Computed values

Q: What does DFT-r2SCAN give for MgHfRh₂ (P4/mmm, tetragonal)?
A: The reflectance (450 nm) is 39 %, the reflectance (550 nm) is 50 %, the reflectance (633 nm) is 58 % and the reflectance (650 nm) is 59 %.

Q: What does DFT-r2SCAN give for Fe₆CoRh (P4/mmm, tetragonal)?
A: The reflectance (450 nm) is 52 %, the reflectance (550 nm) is 59 %, the reflectance (633 nm) is 59 % and the reflectance (650 nm) is 59 %.

Task: estimate the DFT-r2SCAN result for Ta₃Nb₄W₄ (C2/m, monoclinic).
Answer: reflectance (450 nm) 53 %, reflectance (550 nm) 55 %, reflectance (633 nm) 57 % and reflectance (650 nm) 57 %

Task: estimate the DFT-r2SCAN result for NiRh7 (Fm-3m).
Answer: reflectance (450 nm) 77 %, reflectance (550 nm) 80 %, reflectance (633 nm) 82 % and reflectance (650 nm) 82 %

Q: What does DFT-r2SCAN give for Pd₂Se₃ (C2/m, monoclinic)?
A: The reflectance (450 nm) is 54 %, the reflectance (550 nm) is 60 %, the reflectance (633 nm) is 61 % and the reflectance (650 nm) is 61 %.

Q: What does DFT-r2SCAN give for Ti6O (Cmmm)?
A: The reflectance (450 nm) is 56 %, the reflectance (550 nm) is 59 %, the reflectance (633 nm) is 58 % and the reflectance (650 nm) is 58 %.

Q: What does DFT-r2SCAN give for RhIr₂Al₈ (Immm, orthorhombic)?
A: The reflectance (450 nm) is 43 %, the reflectance (550 nm) is 43 %, the reflectance (633 nm) is 49 % and the reflectance (650 nm) is 50 %.

Q: What does DFT-r2SCAN give for SrPd₃As₂ (C2/m, monoclinic)?
A: The reflectance (450 nm) is 39 %, the reflectance (550 nm) is 43 %, the reflectance (633 nm) is 49 % and the reflectance (650 nm) is 51 %.

Task: estimate the DFT-r2SCAN result for CaNi2Si2 (P4/nmm).
Answer: reflectance (450 nm) 47 %, reflectance (550 nm) 56 %, reflectance (633 nm) 62 % and reflectance (650 nm) 62 %

Q: What does DFT-r2SCAN give for TiAlB₄ (Immm, orthorhombic)?
A: The reflectance (450 nm) is 42 %, the reflectance (550 nm) is 50 %, the reflectance (633 nm) is 50 % and the reflectance (650 nm) is 50 %.

Task: estimate the DFT-r2SCAN result for CaMgSn₅ (Cmmm, orthorhombic).
Answer: reflectance (450 nm) 77 %, reflectance (550 nm) 78 %, reflectance (633 nm) 75 % and reflectance (650 nm) 75 %

Q: What does DFT-r2SCAN give for Ba₃Mg₇Al₂ (R3̄m, rhombohedral)?
A: The reflectance (450 nm) is 62 %, the reflectance (550 nm) is 65 %, the reflectance (633 nm) is 60 % and the reflectance (650 nm) is 61 %.

Task: estimate the DFT-r2SCAN result for Sc8CO4N3 (R-3m).
Answer: reflectance (450 nm) 15 %, reflectance (550 nm) 4 %, reflectance (633 nm) 54 % and reflectance (650 nm) 59 %

Task: estimate the DFT-r2SCAN result for Mg₄Ni₅Sb₄ (R3m, rhombohedral).
Answer: reflectance (450 nm) 42 %, reflectance (550 nm) 29 %, reflectance (633 nm) 29 % and reflectance (650 nm) 29 %

Q: What does DFT-r2SCAN give for Hf₄SiC₂P (P6̄m2, hexagonal)?
A: The reflectance (450 nm) is 47 %, the reflectance (550 nm) is 52 %, the reflectance (633 nm) is 58 % and the reflectance (650 nm) is 59 %.

Q: What does DFT-r2SCAN give for PdAuZn (Cm)?
A: The reflectance (450 nm) is 52 %, the reflectance (550 nm) is 58 %, the reflectance (633 nm) is 62 % and the reflectance (650 nm) is 62 %.

Q: What does r2SCAN+rVV10 give for 1T-HfTe2 (P-3m1)?
A: The reflectance (450 nm) is 23 %, the reflectance (550 nm) is 46 %, the reflectance (633 nm) is 54 % and the reflectance (650 nm) is 54 %.

Q: What does DFT-r2SCAN give for BaRhZnIn₂ (P4/mmm, tetragonal)?
A: The reflectance (450 nm) is 57 %, the reflectance (550 nm) is 49 %, the reflectance (633 nm) is 46 % and the reflectance (650 nm) is 46 %.

Task: estimate the DFT-r2SCAN result for Sc₂MgIr₂ (Immm, orthorhombic).
Answer: reflectance (450 nm) 46 %, reflectance (550 nm) 49 %, reflectance (633 nm) 49 % and reflectance (650 nm) 49 %

Q: What does DFT-r2SCAN give for HfZn₂ (P6̄2m, hexagonal)?
A: The reflectance (450 nm) is 51 %, the reflectance (550 nm) is 56 %, the reflectance (633 nm) is 56 % and the reflectance (650 nm) is 55 %.

Task: estimate the DFT-r2SCAN result for ZrNbSi (Pnma, orthorhombic).
Answer: reflectance (450 nm) 48 %, reflectance (550 nm) 52 %, reflectance (633 nm) 53 % and reflectance (650 nm) 53 %

Task: estimate the r2SCAN+rVV10 result for Tl₄As (P4/nbm, tetragonal).
Answer: reflectance (450 nm) 63 %, reflectance (550 nm) 59 %, reflectance (633 nm) 61 % and reflectance (650 nm) 61 %

Q: What does DFT-r2SCAN give for Dy₂Rh₃Si₅ (C2/c, monoclinic)?
A: The reflectance (450 nm) is 41 %, the reflectance (550 nm) is 44 %, the reflectance (633 nm) is 46 % and the reflectance (650 nm) is 47 %.

Task: estimate the DFT-r2SCAN result for Ca₂Pd₅Ga₅ (Pmmm, orthorhombic).
Answer: reflectance (450 nm) 46 %, reflectance (550 nm) 56 %, reflectance (633 nm) 66 % and reflectance (650 nm) 67 %

Task: estimate the DFT-r2SCAN result for CaPt₄Ga₂Al (R3̄m, rhombohedral).
Answer: reflectance (450 nm) 54 %, reflectance (550 nm) 64 %, reflectance (633 nm) 65 % and reflectance (650 nm) 65 %

Q: What does DFT-r2SCAN give for BaPd₂AgIn₄ (R3̄m, rhombohedral)?
A: The reflectance (450 nm) is 42 %, the reflectance (550 nm) is 52 %, the reflectance (633 nm) is 59 % and the reflectance (650 nm) is 60 %.

Task: estimate the DFT-r2SCAN result for CaPt₃As (P4/nmm, tetragonal).
Answer: reflectance (450 nm) 55 %, reflectance (550 nm) 57 %, reflectance (633 nm) 57 % and reflectance (650 nm) 57 %

Q: What does DFT-r2SCAN give for CaTiIr (P4/nmm)?
A: The reflectance (450 nm) is 36 %, the reflectance (550 nm) is 32 %, the reflectance (633 nm) is 50 % and the reflectance (650 nm) is 51 %.

Q: What does DFT-r2SCAN give for Sc₅Ni₄Ir (P4/mmm, tetragonal)?
A: The reflectance (450 nm) is 35 %, the reflectance (550 nm) is 34 %, the reflectance (633 nm) is 45 % and the reflectance (650 nm) is 48 %.

Task: estimate the DFT-r2SCAN result for Ca₂MgZn₄Al₃ (P4̄m2, tetragonal).
Answer: reflectance (450 nm) 55 %, reflectance (550 nm) 58 %, reflectance (633 nm) 54 % and reflectance (650 nm) 55 %

Q: What does DFT-r2SCAN give for Sr₂MgPtO₆ (Fm3̄m, cubic)?
A: The reflectance (450 nm) is 6 %, the reflectance (550 nm) is 5 %, the reflectance (633 nm) is 14 % and the reflectance (650 nm) is 15 %.

Task: estimate the DFT-r2SCAN result for BaMg₃Ga₂ (C2/m, monoclinic).
Answer: reflectance (450 nm) 59 %, reflectance (550 nm) 56 %, reflectance (633 nm) 57 % and reflectance (650 nm) 57 %